With r2SCAN+rVV10, we obtain for an unsupported w-ZnO(101̄0) film (P6_3mc, 6 cation layers) (2×1 cell, with 3 HF taken up on each face per 34 Å² cell) (remark: not checked against measurements) a surface stress along the cell's 6.46 Å edge (positive if tensile) of 0.38 N/m, a surface stress perpendicular to the cell's 6.46 Å edge (positive if tensile) of -0.46 N/m and a magnitude of the shear surface stress along the cell's 6.46 Å edge of 0.04 N/m.